First-principles data

Q: What does HSE06 give for SbB3N4 [No. 115]?
A: The formation energy is -0.3 eV per atom.

Q: What does HSE06 give for AlGaPSb [No. 9]?
A: The formation energy is -0.4 eV per atom.

Task: estimate the LAK result for HfZr2C2 [No. 166] (remark: doubtful: it includes the strain energy of another functional's geometry).
Answer: formation energy -0.9 eV per atom

Q: What does r²SCAN give for LaIr [No. 194]?
A: The formation energy is -0.8 eV per atom.

Task: estimate the rVV10 result for CrNiP [P-62m].
Answer: formation energy -0.4 eV per atom

Task: estimate the optB88-vdW result for Ca3SnSe4 [No. 65].
Answer: formation energy -1.8 eV per atom

Task: estimate the RPA@r2SCAN result for W3PN2 [R32].
Answer: formation energy 0.1 eV per atom

Q: What does BLYP+D3(BJ) give for CuHg2GaSe4 [No. 121]?
A: The formation energy is -0.3 eV per atom.

Q: What does PET-OMat-S (machine-learned potential) give for Ca2CuPt3 [No. 166]?
A: The formation energy is -0.8 eV per atom.

Task: estimate the LDA result for ScZnGaO4 [Imma] (remark: doubtful: it includes the strain energy of another functional's geometry).
Answer: formation energy -2.7 eV per atom

Task: estimate the vdW-DF-C09 result for HfNbMo [No. 74] (remark: doubtful: it includes the strain energy of another functional's geometry).
Answer: formation energy -0.1 eV per atom

Task: estimate the MACE-MPA-0 (machine-learned potential) result for YAlPAs [No. 156].
Answer: formation energy -0.7 eV per atom

Task: estimate the SCAN+rVV10 result for In2AlGaB2P6 [P1] (remark: doubtful: it includes the strain energy of another functional's geometry).
Answer: formation energy -0.3 eV per atom

Q: What does PET-MAD-S 1.6 (machine-learned potential) give for Ge4SSe3 [R-3m]?
A: The formation energy is -0.1 eV per atom.

Q: What does GGA-PBEsol give for Ag2InAlS2Se2 [No. 1]?
A: The formation energy is -0.5 eV per atom.

Q: What does r²SCAN give for In2Al2NSb3 [No. 115]?
A: The formation energy is 0.0 eV per atom.